According to DFT-r2SCAN, an H atom (neighbours Ga at 1.67 Å (which has 3 O), Ga at 1.79 Å (3 O); nearest O at 2.68 and 2.70 Å) at an O vacancy holding one H (charge 0; as H on metal; the missing O was bonded to 2 Ga and 1 Zn; nearest metals Ga at 1.9 Å, Ga at 2.0 Å, Zn at 3.4 Å, Ga at 3.7 Å and Ga at 3.7 Å) in amorphous Ga-Zn mixed oxide with a molar Ga-to-Zn ratio of 1:1 (remark: a learned potential made the glass; this form is never the stable one in HSE06) has a net s spin on the atom (in its PAW sphere) of 0.001 electrons.